Simulation summary

## amorphous WSi2 with one W atom replaced by Zr, mean of the per-site values
DFT-r2SCAN results
remark: not checked against measurements; a learned potential made the glass; only 2 sites gave a value; sites were chosen for an easy hop of the host's atom
solute–vacancy binding energy for an adjacent W vacancy (positive = attraction): -0.08 eV

## a free-standing (011) film of 8 cation layers cut from polar orthorhombic (Pca21) HfO2, polar axis c, with 1 × (O²⁻ added on the positive face and O²⁻ taken off on the negative face) per 37 Å² cell
PBEsol on r²SCAN+rVV10 geometries results
remark: not checked against measurements; includes the effect of the field from its faces' net charge; the bare film is only metastable; it may have no barrier to the lower form; only metastable
formation energy per surface charge pair, referenced to the bare film (negative values are favorable): 0.066 eV

## In3AlAs4 (P-43m, #215), K-for-Al substitution, atomically ordered alloy
DD-RSH-CAM results
K–As nearest-neighbour bond length for charge +1: 3.11 Å
magnitude of the K displacement from its lattice site for defect charge +1: 1.19 Å
K–As nearest-neighbour bond length for charge 0: 2.99 Å
magnitude of the K displacement from its lattice site for defect charge 0: 1.05 Å
K–As nearest-neighbour bond length for charge -1: 2.90 Å
magnitude of the K displacement from its lattice site for defect charge -1: 0.93 Å

## amorphous indium gallium zinc oxide with an atomic ratio of In:Ga:Zn = 2:3:1, In atom (bonded to 6 O at 2.14 to 2.43 Å), defect-free quenched configuration #5
r²SCAN with semicore states results
remark: such values missed their lab check, which had only other elements; a learned potential made the glass
indium-115 quadrupolar coupling C_Q: 229 MHz

## diamond(100)-(2×1), with one H on each dimer atom, O atom (in OH; bonded to H, and to C of the surface) of reacted atomic O (turned into OH (with H from the slab, on C)), adsorbate coverage of 0.99 per nm²
r²SCAN ΔSCF on r²SCAN+rVV10 geometries results
remark: not checked against measurements; other products may be lower
O 1s core-level shift with respect to O bound to 2 H atoms in gaseous H2O: -3.20 eV
initial-state contribution to the O 1s core-level shift relative to O bonded to 2 H in gas-phase H2O: -0.26 eV
screening contribution to the O 1s binding energy shift with respect to O bound to 2 H atoms in gaseous H2O: -2.94 eV

## pristine GaN(10-10), ordered monolayer of the amine C18H39N (R-NH2 → RNH2*, R = octadecyl), 2.43 × 10¹⁴ molecules/cm², 2 per cell
BEEF-vdW on rev-vdW-DF2 geometries results
remark: not checked against measurements; protons moved, so the layer isn't quite the equation's product
energy of reaction per attached molecule starting from the unfunctionalised substrate and the gas (negative if downhill): -2.86 eV

## bilayer of a-Al2O3 on top of a-InGaZnO4, In atom (bonded to 5 O at 2.07 to 2.37 Å and 1 N at 2.29 Å; bonded to the added N; 0.5 Å into the amorphous Al2O3 from the interface) at an O vacancy with added N (charge +5; 1.8 Å into the amorphous Al2O3 from the interface) in a stack
DFT-HSE06 results
remark: one small model of the interface; includes a wider rearrangement of the stack; an unsure alignment; atoms move off their sites
indium partial atomic charge (IAO scheme, ground state): 1.28 e

## RuSi (Pm-3m), In migration by the vacancy mechanism, on Si's site, paired with a vacancy of Si
DFT-r2SCAN results
Q_B(In, TS) from Bader charge analysis: 0.73 e
μ(In) at the transition state: 0 Bohr magnetons
relaxation volume at the saddle point: 8.4 Å3
nearest indium-ruthenium distance at the transition state: 2.40 Å

## the reaction Ni(Me-amd)2* → Ni(CH3NC(CH3)NCH2)(Me-amd)* + H* on Ni/Si-terminated NiSi(111) precovered with 3.9 CH3 per nm², 1.54 nm² cell, Me-amd: N,N'-dimethylacetamidinate
r²SCAN+rVV10//rev-vdW-DF2 results
remark: the same calculation in rev-vdW-DF2 missed its lab check on clean surfaces' barriers; the layer rearranges into a higher form than its reference, and a lower one may exist
activation barrier relative to the adsorbed reactant: 0.85 eV
E_TS − E(gas-phase reactant): -2.67 eV
difference in gas-referenced transition-state energy between the covered and clean surfaces (covered − clean): 1.19 eV

## bare Si(001)-2×1, band of the antisymmetric Ge-H stretch of GeH2 bonded to two Ge (mixed with the antisymmetric Ge-H stretch of GeH2 bonded to Ge; one mode per cell) at the reacting site after the step Ge2H6(g) → Ge2H5* + H* (at the two atoms of one dimer (bare Si and bare Ge)), 2.4 nm² supercell
r²SCAN+rVV10 results
remark: not checked against measurements; the product may have lower forms
out-of-plane IR intensity per cell: 52 km/mol

## neutral complex [Mn(NO3)2(H2O)4] in water, pentagonal bipyramidal, sextet, ligand bound by 3 O; ligand, in any protonation state: nitrate
ωB97M-V/SMD//B3LYP-D4 with no outer waters results
Mn IAO atomic charge: 1.46 e
mean IAO group charge of a coordinated NO3 unit: -0.86 e
average IAO charge per water ligand: 0.07 e
charge of the most positive hydrogen atom in the intrinsic atomic orbital basis: 0.435 e
integrated spin density on Mn: 4.81

## the product complex of the gas-phase ligand exchange Ga(C2H5)(CH3)2 + Zn(C2H5)2 → Ga(C2H5)2(CH3) + Zn(C2H5)(CH3), singlet
r²SCAN-D4//ωB97X-D3(BJ) results
remark: not checked against measurements
enthalpy minus the summed enthalpies of the isolated reactants, all at 298 K: -38.7 kJ/mol